HSE06 + Boltzmann transport with a constant mean free path run on tetragonal CaPt₂Ge₂ [P4/nmm], cell and coordinates from the r²SCAN meta-GGA (remark: the same calculation in r2SCAN missed its lab check; the mean Hall coefficient's sign depends on the scattering that is assumed; so anisotropic that a polycrystal's value can lie far from the mean) finished: ordinary weak-field Hall coefficient at 295 K (negative if electron-like) (field along a) = 1.39 ×10⁻¹⁰ m³/C, ordinary weak-field Hall coefficient at 295 K (negative if electron-like) (field along c) = 0.308 ×10⁻¹⁰ m³/C, ordinary weak-field Hall coefficient at 295 K (negative if electron-like) (averaged over directions) = 1.03 ×10⁻¹⁰ m³/C
HSE06 hybrid DFT run on wurtzite AlN [P63mc], interstitial W, in the lowest form on its migration path (remark: not checked against measurements) finished: relaxation volume (charge +2, Fermi level at the valence band top) = 15.8 Å³, relaxation volume (charge +2, Fermi level at the conduction band bottom) = 29.8 Å³
LDA on r²SCAN+rVV10 geometries run on Pbcn ZrO₂ (101) slab in vacuum (8 cation layers), indexing cell 5.0 Å × 5.6 Å × 5.2 Å, H₂O uptake of 2 per 41 Å² per side (remark: not checked against measurements) finished: energy of the crystal that it was cut from relative to the bulk monoclinic (P21/c) phase = 198.1 meV per cation
r²SCAN+rVV10 run on a single Cu adatom on Ta(110) with Mg in a quarter of its top layer (remark: the added element's arrangement is assumed) finished: energy change on exchange with a surface atom = -0.577 eV
RPBE//rev-vdW-DF2 run on scission of SiH₂I₂* into SiHI₂* and H* on the (100) face of the δ phase of Ni₂Si terminated by Ni (axes b < a < c) (remark: an adsorbate has partly split; it probably has a faster way to split; the top lies below the separated reactants or products) finished: activation barrier from the adsorbed reactant = -0.07 eV
LAK on r²SCAN geometries run on Ga₂O₃ in the amorphous phase, O atom (bonded to 3 Ga; 2.48 Å from the defect) at an O vacancy (charge +2; the missing O was bonded to 3 Ga; nearest metals Ga at 2.3 Å, Ga at 2.4 Å, Ga at 2.7 Å, Ga at 3.0 Å and Ga at 3.3 Å) (remark: such values missed their lab check; a learned potential made the glass) finished: quadrupole coupling C_Q of ¹⁷O = 4.92 MHz
HSE06 ΔSCF on r²SCAN+rVV10 geometries run on F-terminated m-HfO₂(1̄11) (18.3 F nm⁻²), C atom (bonded to 3 H and N; one of 8 alike) of intact adsorbed Hf(NMe2)4, surface coverage 0.76 nm⁻² (remark: not checked against measurements; the surface is metastable, as it has a lower form; a bond of the surface opens) finished: core-level C 1s binding-energy shift (relative to C bonded to 3 H and N in gaseous Hf(NMe2)4) = 1.53 eV
r²SCAN+rVV10 run on ZrO₂ in the tetragonal P42/nmc structure with Y replacing 6.25% of the cations, charge-balanced by vacancies on 1.56% of the O sites, epitaxially strained to the (001) plane of the polar phase at -3% biaxial strain, in its own lowest-energy orientation, single Zr₃₀Y₂O₆₃ SQS (remark: not checked against measurements) finished: shortest edge of the pseudocubic cell = 4.924 Å, middle edge of the pseudocubic cell = 5.122 Å, longest edge of the pseudocubic cell = 5.228 Å
transition-state theory on rev-vdW-DF2//r²SCAN+rVV10 run on amorphous Si3N4 with 4.3 NH2 and 4.3 NH per nm², reaction C5H9O2* + H* → tBuCOOH at a full inhibitor layer of pivalic acid (bound by tBuCOOH + NH2* → C5H9O2* + NH3; 3.4 per nm²), 1.16 nm² cell (remark: r2SCAN+rVV10 missed its lab check on layers' densities and losses; a higher saddle may lie on the way; its edge-sharing tetrahedra may be unusually reactive; one patch of a glass that a learned potential made; the slab has a lower form) finished: Arrhenius activation energy of the forward reaction (250 °C) = 2.90 eV, log10 of the rate constant of the forward reaction in s⁻¹ (250 °C) = -14.5, log10 of the reverse rate constant in s⁻¹ (250 °C) = 1.3
RPBE run on single Mo adatom on one layer of pseudomorphic Pd on Cu(100) (remark: not checked against measurements; a lower route may have been missed; the adatom is metastable, as it's lower once it enters or rearranges the surface; the adatom is partly embedded, or the surface buckles under it; probably depends on the cell's size; functionals disagree on its spin; the added element's arrangement is assumed) finished: hopping diffusion barrier in the easiest direction = 0.549 eV, barrier for exchange with a surface atom = 0.524 eV
LAK on r²SCAN geometries run on amorphous In-Ga-Zn oxide (In:Ga:Zn = 2:2:1), O atom (bonded to 2 In and 1 Ga; 2.74 Å from the defect) at interstitial H (charge +1; as a hydroxyl; nearest metals Ga at 2.3 Å, Ga at 2.3 Å, Zn at 2.4 Å, Zn at 2.5 Å and In at 2.6 Å) (remark: such values missed their lab check; a learned potential made the glass; includes a lasting rearrangement of the glass) finished: quadrupole coupling C_Q of ¹⁷O = 4.27 MHz
RPBE//rev-vdW-DF2 run on reaction RhCl3* + Si* → RhCl2* + SiCl* on Si-terminated MnP-type RhSi(011) (axes b < a < c) (remark: the saddle has no imaginary mode on a rigid slab; the barrier may be too low, as DFT didn't follow the whole path) finished: activation barrier from the separately adsorbed reactants = 0.28 eV